Calculated properties

With r²SCAN+rVV10, we obtain for a (1 0 3)-oriented surface of orthorhombic calcium scandium oxide (Ca2ScO3) (Immm) a work function Φ of 3.24 eV.
With r2SCAN, we obtain for Fe2NiP (I-4) a bulk modulus B0 of 182 GPa.
Calculations on triclinic ordered In0.5Ga1.5O3 (P-1) with Slack's formula on r²SCAN's elastic constants yield a κL (Slack, 300 K) of 4.6 W/mK.
Calculations on cubic RuTeSe (P213) with HSEsol yield a formation energy of -0.65 eV atom⁻¹.
Calculations on the (100) surface of Ta4Fe4Si7 (I4/mmm) with r2SCAN yield a work function Φ of 4.93 eV.
Calculations on AuPO4 (C2/c) with HSE06 yield a theoretical smallest direct band-gap energy Eg,dir of 3.54 eV and a theoretical band gap including spin-orbit coupling of 3.62 eV.
Calculations on orthorhombic scandium ruthenium carbide (Sc3RuC4) (Immm) with r²SCAN+rVV10 yield a formation energy of -0.61 eV atom⁻¹.
Calculations on cubic dysprosium silver antimonide (Dy3Ag3Sb4) (I-43d) with r2SCAN yield a crystallographic density Dx of 8.89 g/cm^3 and an energy above the convex hull of competing phases of 118 meV atom⁻¹.
Calculations on Co5Al3 (Cmmm) with PBEsol yield a bulk modulus B0 of 191 GPa.
With the study of a defect in HSE06 (with r²SCAN's lattice and size correction), we obtain for Sc on Ba's site in Ba2Ti3O8 (C2/m) a donor level below the CBM (HSE06) of 0.72 eV and a HSE06 depth of the defect's deepest level from the nearer band edge of 0.72 eV.
With HSE06, we obtain for CaBi2Se4 (R-3m) a theoretical smallest direct band-gap energy Eg,dir of 1.17 eV.
Calculations on tetragonal ZnGa2GeN4 (I-42m) with HSE06 yield a HSE06 Fermi surface complexity factor for electrons of 1, a smallest principal electron effective mass (HSE06) of 0.21 m0, a me* (HSE06, heaviest direction) of 0.21 m0, a HSE06 minimum direct CB1–CB2 splitting near the CBM of 1.38 eV, an assured electron Fermi-surface complexity factor Nv*K* at the HSE06 level of 1 and an assured HSE06 electron DOS effective mass of 0.20 m0.
With r2SCAN, we obtain for Sc2Ti2N3 (C2/m) a magnetic moment of 0.16 Bohr magnetons per atom.
With r²SCAN+rVV10, we obtain for the (120) surface of HgZn3S4 (Pmn21) a surface energy per unit area of 0.53 J m-2.
With r2SCAN, we obtain for tetragonal Zn-Sn-Bi compound ZnSnBi2 (I-42d) a shear elastic modulus of 19 GPa and a Young's modulus of 49 GPa.
Calculations on TbB3O6 (Pbcn) with HSE06 (remark: 4f levels left out) yield a theoretical electronic band gap of 7.22 eV.
With RPBE, we obtain for tetragonal Y-Zr-Bi compound YZrBi (I4/mmm) (compare: mixture) a V0 (RPBE) of 27.39 Å³/atom, a ΔEf (RPBE) of -0.548 eV atom⁻¹ and a highest RPBE on-site magnetic moment of 0.00 μB.
With HSE06, as a correction to r²SCAN+rVV10, we obtain for the (0001) ilmenite-type ZnMnO3 surface a HSE06 ionization potential of 7.18 eV and an EA (HSE06) of 3.80 eV.
With r²SCAN+rVV10, we obtain for a (0 1 3)-oriented surface of orthorhombic strontium zinc germanide (Sr3Zn4Ge4) (Immm) a work function Φ of 3.09 eV.
Calculations on orthorhombic Cu2ZnSiTe2Se2 (Fmm2) with r2SCAN yield an ε∞ (r2SCAN) of 9.91.
With HSE06, we obtain for a neutral vacancy on the Te sublattice (VTe) in orthorhombic thallium copper tin telluride (Tl2Cu2SnTe4) (Fmm2) (Te-rich) an energy of formation of 0.90 eV.
Calculations on tetragonal magnesium beryllium tin arsenide (MgBeSn2As4) (I-4) with r²SCAN+rVV10 yield a theoretical smallest direct band-gap energy Eg,dir of 0.92 eV and a theoretical band gap including spin-orbit coupling of 0.82 eV.
With r²SCAN+rVV10, we obtain for vacancy-ordered double perovskite thallium zirconium chloride a formation energy of -1.82 eV atom⁻¹.
Calculations on sulvanite copper niobium sulfide (P-43m) with r²SCANh yield a theoretical electronic band gap of 2.50 eV.